GGA-PBEsol predicts that Si at the interface of a Σ13 (431)[1̄11] symmetric tilt bicrystal of fcc Cu (1.02 solute atoms/nm²) (remark: the same calculation in r2SCAN missed its lab check) has a min. E_seg, E(most stable segregation site) − E(most stable site in bulk Cu) of -0.36 eV.